GGA-PBE run on HfMoN2 (space group P-6m2), (11-20) surface, 5.9 Å film finished: work function = 3.53 eV
GGA-PBE run on WMo3N4 (space group P-6m2), (11-20) face, thickness t = 7.1 Å (remark: doubtful: it includes the strain energy of another functional's geometry) finished: surface energy = 2.45 J/m²
SevenNet-0 (machine-learned potential) run on Na2Mn2AsSb (space group P4mm), neutral Mn vacancy defect, 24 atoms per supercell, pure elements as reference finished: formation energy = 0.08 eV
r²SCAN run on SrAg2Hg (space group Cmcm), (001) face, thickness t = 11.3 Å finished: work function = 3.60 eV
GGA-PBE run on TiO2-II (space group Pbcn), (100) surface, 9.2 Å film finished: surface energy = 1.09 J/m²; vs experiment: TiO2 (rutile, P42/mnm): mean surface energy = 2.2 J/m² (calorimetry)
GGA-PBEsol run on Mg2Zn2Cd2SSe5 (space group P3m1) (remark: doubtful: it includes the strain energy of another functional's geometry) finished: formation energy = -0.79 eV per atom
MACE-MPA-0 (machine-learned potential) run on CrNbO4 (space group I41md) finished: volume = 11.4 Å³ per atom
PET-MAD-S 1.6 (machine-learned potential) run on TiHfCN (space group R3m), Zr dopant on a Hf site, 1 of 7 replaced finished: substitution energy = 0.17 eV